DFT results

nitrogen interstitial close to the SiO2/Si3N4 interface, 1.2 Å into the amorphous SiO2 from interface 1, bonded to 1 N at charge +3, bonded to 3 Si at charge -3 | TASK (remark: one site in one model; includes a wider rearrangement of the stack; the defect moves or rebonds away from this site; its depth differs with its charge; the same calculation in HSE06 missed its lab check) | effective U for charge state -1: 2.14 eV
β-Si3N4(0001) covered with NH2 (6.0 nm⁻²) and NH (6.0 nm⁻²), band of the Si-N stretch of NH2 bonded to Si (mixed with the motion of the slab's own bonds; the higher in wavenumber of 2 such; 2 modes per cell) at the reacting site after the step N-HfCl(NH2)2* + NH3 → N-Hf(NH2)3* + HCl (earlier: HfCl4 binds at N-H and loses Cl as HCl, then NH3 replaces the grafted group's Cl with NH2, releasing HCl (twice)), 1.5 nm² cell | r2SCAN+rVV10 (remark: not checked against measurements; the product may have lower forms; less sure, as it couples to atoms that were held) | IR intensity per cell from the dynamic dipole normal to the surface: 74 km/mol
baddeleyite-type HfO2, Hf vacancy defect neighboring H in an interstitial position, net spin 0 μB at charge +1 and 1 μB at charge 0, in a metastable form at charge +1 | HISS + one-dimensional multiphonon theory with HSE06 coupling (remark: may be a broken-symmetry spin state; the host also self-traps holes; from an extrapolated curve; near or past the s-wave limit, so it only shows fast capture; such values missed their lab check badly, and real capture can be far faster) | direct nonradiative multiphonon hole capture cross section at T = 300 K, initial charge state 0: 8.3e-15 cm²
elementary step CH3CH2I* → C2H5* + I* on F-covered Ir(111) with 11.6 preadsorbed F atoms per nm², 1.03 nm² cell | optB88-vdW//rev-vdW-DF2 (remark: the same calculation in rev-vdW-DF2 missed its lab check on clean surfaces' barriers) | activation barrier relative to the adsorbed reactant: 0.43 eV | activation energy of the reverse reaction from the separately adsorbed products: 1.54 eV | ΔETS relative to the clean surface (gas-phase reference for both): -1.13 eV